tin molybdenum oxide (SnMoO2) (space group P2/c), for T = 300 K; r²SCAN+U+rVV10; median phonon mean free path for heat conduction 16 nm; median group velocity of heat-carrying phonons 2.4 km/s; median phonon lifetime (heat-carrying modes) 5.1 ps
iron antimonate (space group Cmmm), for T = 300 K; r²SCAN+U; median phonon mean free path for heat conduction 59 nm; median group velocity of heat-carrying phonons 4.0 km/s; median phonon lifetime (heat-carrying modes) 14 ps